{"formula": "CaSn(BO3)2", "sg": "R-3", "case": "temperature: 300", "xc": "r2SCAN meta-GGA", "r2SCAN-BTE phonon thermal conductivity at 300 K, maximised over all directions [W m-1 K-1]": 13.07, "directionally averaged lattice thermal conductivity κ_l at 300 K for a monoisotopic composition (Peierls–Boltzmann equation, r2SCAN) [W m-1 K-1]": 11.50, "four-phonon (4ph) share of scattering among the phonons responsible for heat transport at 300 K from the Peierls–Boltzmann equation in r2SCAN [%]": 4, "Λ at κ_cum/κ_L = 0.5 (r2SCAN phonon BTE, 300 K) [nm]": 53.0}
{"formula": "half-Heusler LiMgBi", "case": "temperature: 300", "xc": "r2SCAN meta-GGA", "r2SCAN-BTE phonon thermal conductivity at 300 K, maximised over all directions [W m-1 K-1]": 7.40, "minimum principal component of κ_ph(300 K) from the BTE at the r²SCAN level [W m-1 K-1]": 7.40, "κ_L anisotropy (max/min) at 300 K from the r²SCAN phonon BTE": 1.00, "directionally averaged lattice thermal conductivity κ_l at 300 K for a monoisotopic composition (Peierls–Boltzmann equation, r2SCAN) [W m-1 K-1]": 7.45, "mean relative phonon linewidth at 300 K (BTE, r2SCAN) [%]": 2.3, "off-diagonal fraction κ_OD/κ_L at 300 K (BTE, r2SCAN) [%]": 1}
{"formula": "CaGaF5", "sg": "No. 15", "case": "temperature: 300", "xc": "r2SCAN meta-GGA", "r2SCAN-BTE phonon thermal conductivity at 300 K, maximised over all directions [W m-1 K-1]": 3.32, "minimum principal component of κ_ph(300 K) from the BTE at the r²SCAN level [W m-1 K-1]": 2.00, "κ_L anisotropy (max/min) at 300 K from the r²SCAN phonon BTE": 1.66, "directionally averaged lattice thermal conductivity κ_l at 300 K for a monoisotopic composition (Peierls–Boltzmann equation, r2SCAN) [W m-1 K-1]": 2.72, "mean relative phonon linewidth at 300 K (BTE, r2SCAN) [%]": 6.2, "off-diagonal fraction κ_OD/κ_L at 300 K (BTE, r2SCAN) [%]": 24}
{"formula": "GaRh3O6", "sg": "No. 146", "case": "temperature: 300", "xc": "r2SCAN meta-GGA", "r2SCAN-BTE phonon thermal conductivity at 300 K, maximised over all directions [W m-1 K-1]": 32.32, "directionally averaged lattice thermal conductivity κ_l at 300 K for a monoisotopic composition (Peierls–Boltzmann equation, r2SCAN) [W m-1 K-1]": 31.21, "four-phonon (4ph) share of scattering among the phonons responsible for heat transport at 300 K from the Peierls–Boltzmann equation in r2SCAN [%]": 3, "Λ at κ_cum/κ_L = 0.5 (r2SCAN phonon BTE, 300 K) [nm]": 143.8}
{"formula": "SrZnF4", "sg": "I41/a", "case": "temperature: 300", "xc": "r2SCAN meta-GGA", "r2SCAN-BTE phonon thermal conductivity at 300 K, maximised over all directions [W m-1 K-1]": 2.00, "directionally averaged lattice thermal conductivity κ_l at 300 K for a monoisotopic composition (Peierls–Boltzmann equation, r2SCAN) [W m-1 K-1]": 1.91, "four-phonon (4ph) share of scattering among the phonons responsible for heat transport at 300 K from the Peierls–Boltzmann equation in r2SCAN [%]": 18, "Λ at κ_cum/κ_L = 0.5 (r2SCAN phonon BTE, 300 K) [nm]": 6.5}
{"formula": "PdO2 (palladium(IV) oxide)", "sg": "No. 58", "case": "temperature: 300", "xc": "r2SCAN meta-GGA", "r2SCAN-BTE phonon thermal conductivity at 300 K, maximised over all directions [W m-1 K-1]": 138.88, "κ_lat along the lowest-conductivity axis (T = 300 K, r²SCAN) [W m-1 K-1]": 77.36, "lattice thermal conductivity anisotropy κ_max/κ_min at 300 K (r2SCAN)": 1.8, "directionally averaged lattice thermal conductivity κ_l at 300 K for a monoisotopic composition (Peierls–Boltzmann equation, r2SCAN) [W m-1 K-1]": 110.70, "r2SCAN average phonon linewidth-to-frequency ratio at 300 K [%]": 0.3, "off-diagonal fraction κ_OD/κ_L at 300 K (BTE, r2SCAN) [%]": 0.0}
{"formula": "double perovskite Ba2DySbO6", "case": "temperature: 300", "xc": "r2SCAN meta-GGA", "r2SCAN-BTE phonon thermal conductivity at 300 K, maximised over all directions [W m-1 K-1]": 2.59, "directionally averaged lattice thermal conductivity κ_l at 300 K for a monoisotopic composition (Peierls–Boltzmann equation, r2SCAN) [W m-1 K-1]": 2.60, "four-phonon (4ph) share of scattering among the phonons responsible for heat transport at 300 K from the Peierls–Boltzmann equation in r2SCAN [%]": 16, "Λ at κ_cum/κ_L = 0.5 (r2SCAN phonon BTE, 300 K) [nm]": 3.5}
{"formula": "Ba3MoO3N2", "sg": "No. 42", "case": "temperature: 300", "xc": "r2SCAN+rVV10", "r2SCAN-BTE phonon thermal conductivity at 300 K, maximised over all directions [W m-1 K-1]": 1.30, "minimum principal component of κ_ph(300 K) from the BTE at the r²SCAN level [W m-1 K-1]": 1.15, "κ_L anisotropy (max/min) at 300 K from the r²SCAN phonon BTE": 1.13, "directionally averaged lattice thermal conductivity κ_l at 300 K for a monoisotopic composition (Peierls–Boltzmann equation, r2SCAN) [W m-1 K-1]": 1.24, "mode-averaged phonon linewidth normalized by frequency at 300 K in r2SCAN with van der Waals corrections [%]": 6.5, "relative coherence contribution to the lattice thermal conductivity at 300 K (dispersion-corrected r2SCAN) [%]": 34}
{"formula": "Cs2SbO2(AsO4)", "sg": "No. 11", "case": "temperature: 300", "xc": "r2SCAN meta-GGA", "r2SCAN-BTE phonon thermal conductivity at 300 K, maximised over all directions [W m-1 K-1]": 2.55, "minimum principal component of κ_ph(300 K) from the BTE at the r²SCAN level [W m-1 K-1]": 0.50, "κ_L anisotropy (max/min) at 300 K from the r²SCAN phonon BTE": 5.11, "directionally averaged lattice thermal conductivity κ_l at 300 K for a monoisotopic composition (Peierls–Boltzmann equation, r2SCAN) [W m-1 K-1]": 1.29, "mean relative phonon linewidth at 300 K (BTE, r2SCAN) [%]": 4.9, "off-diagonal fraction κ_OD/κ_L at 300 K (BTE, r2SCAN) [%]": 17}
{"formula": "CsLaS6", "sg": "No. 125", "case": "temperature: 300", "xc": "r2SCAN meta-GGA", "r2SCAN-BTE phonon thermal conductivity at 300 K, maximised over all directions [W m-1 K-1]": 0.86, "minimum principal component of κ_ph(300 K) from the BTE at the r²SCAN level [W m-1 K-1]": 0.55, "κ_L anisotropy (max/min) at 300 K from the r²SCAN phonon BTE": 1.58, "directionally averaged lattice thermal conductivity κ_l at 300 K for a monoisotopic composition (Peierls–Boltzmann equation, r2SCAN) [W m-1 K-1]": 0.76, "r2SCAN average phonon linewidth-to-frequency ratio at 300 K [%]": 3.7, "relative coherence contribution to the lattice thermal conductivity at 300 K (r2SCAN) [%]": 18}
{"formula": "Li2ZnMo2N4", "sg": "No. 164", "case": "temperature: 300", "xc": "r2SCAN meta-GGA", "r2SCAN-BTE phonon thermal conductivity at 300 K, maximised over all directions [W m-1 K-1]": 21.01, "directionally averaged lattice thermal conductivity κ_l at 300 K for a monoisotopic composition (Peierls–Boltzmann equation, r2SCAN) [W m-1 K-1]": 16.25, "four-phonon (4ph) share of scattering among the phonons responsible for heat transport at 300 K from the Peierls–Boltzmann equation in r2SCAN [%]": 10, "Λ at κ_cum/κ_L = 0.5 (r2SCAN phonon BTE, 300 K) [nm]": 16.0, "lattice thermal conductivity κ_a at 300 K from r2SCAN BTE calculations [W m-1 K-1]": 21.01, "r2SCAN lattice thermal conductivity κ_L in the b direction at 300 K from the phonon Boltzmann equation [W m-1 K-1]": 21.01}
{"formula": "KScO2", "sg": "R-3m", "case": "temperature: 300", "xc": "r2SCAN meta-GGA", "r2SCAN-BTE phonon thermal conductivity at 300 K, maximised over all directions [W m-1 K-1]": 11.31, "minimum principal component of κ_ph(300 K) from the BTE at the r²SCAN level [W m-1 K-1]": 7.18, "κ_L anisotropy (max/min) at 300 K from the r²SCAN phonon BTE": 1.58, "directionally averaged lattice thermal conductivity κ_l at 300 K for a monoisotopic composition (Peierls–Boltzmann equation, r2SCAN) [W m-1 K-1]": 10.01, "mean relative phonon linewidth at 300 K (BTE, r2SCAN) [%]": 1.9, "Λ at κ_cum/κ_L = 0.5 (r2SCAN phonon BTE, 300 K) [nm]": 15.9}
{"formula": "Sm2O2Te", "sg": "I4/mmm", "case": "temperature: 300", "xc": "r2SCAN meta-GGA", "r2SCAN-BTE phonon thermal conductivity at 300 K, maximised over all directions [W m-1 K-1]": 7.91, "directionally averaged lattice thermal conductivity κ_l at 300 K for a monoisotopic composition (Peierls–Boltzmann equation, r2SCAN) [W m-1 K-1]": 6.23, "four-phonon (4ph) share of scattering among the phonons responsible for heat transport at 300 K from the Peierls–Boltzmann equation in r2SCAN [%]": 12, "Λ at κ_cum/κ_L = 0.5 (r2SCAN phonon BTE, 300 K) [nm]": 9.9}
{"formula": "α-MgH2", "sg": "P42/mnm", "xc": "r2SCAN meta-GGA", "r2SCAN-BTE phonon thermal conductivity at 300 K, maximised over all directions [W m-1 K-1]": 47.70, "Λ at κ_cum/κ_L = 0.5 (r2SCAN phonon BTE, 300 K) [nm]": 40.0, "directionally averaged lattice thermal conductivity κ_l at 300 K for a monoisotopic composition (Peierls–Boltzmann equation, r2SCAN) [W m-1 K-1]": 44.15, "four-phonon (4ph) share of scattering among the phonons responsible for heat transport at 300 K from the Peierls–Boltzmann equation in r2SCAN [%]": 5, "lattice thermal conductivity κ_a at 300 K from r2SCAN BTE calculations [W m-1 K-1]": 32.61, "r2SCAN lattice thermal conductivity κ_L in the b direction at 300 K from the phonon Boltzmann equation [W m-1 K-1]": 32.61}
{"formula": "Sr2UN3Cl", "sg": "No. 187", "case": "temperature: 300", "xc": "r2SCAN meta-GGA", "r2SCAN-BTE phonon thermal conductivity at 300 K, maximised over all directions [W m-1 K-1]": 6.57, "directionally averaged lattice thermal conductivity κ_l at 300 K for a monoisotopic composition (Peierls–Boltzmann equation, r2SCAN) [W m-1 K-1]": 5.15, "four-phonon (4ph) share of scattering among the phonons responsible for heat transport at 300 K from the Peierls–Boltzmann equation in r2SCAN [%]": 10, "Λ at κ_cum/κ_L = 0.5 (r2SCAN phonon BTE, 300 K) [nm]": 26.4}
{"formula": "Cs2MgSiO4", "sg": "No. 36", "case": "temperature: 300", "xc": "r2SCAN meta-GGA", "r2SCAN-BTE phonon thermal conductivity at 300 K, maximised over all directions [W m-1 K-1]": 2.44, "directionally averaged lattice thermal conductivity κ_l at 300 K for a monoisotopic composition (Peierls–Boltzmann equation, r2SCAN) [W m-1 K-1]": 1.62, "four-phonon (4ph) share of scattering among the phonons responsible for heat transport at 300 K from the Peierls–Boltzmann equation in r2SCAN [%]": 14, "Λ at κ_cum/κ_L = 0.5 (r2SCAN phonon BTE, 300 K) [nm]": 4.5}